First-principles data

DFT (r2SCAN) run on La2Rh9B6 (P6/mmm) finished: La 5d contribution to N(EF) in states per eV per La atom = 0.28, La 4f contribution to N(EF) in states per eV per La atom = 0.035, Rh 4d contribution to N(EF) in states per eV per Rh atom = 0.20, B 2p contribution to N(EF) in states per eV per B atom = 0.14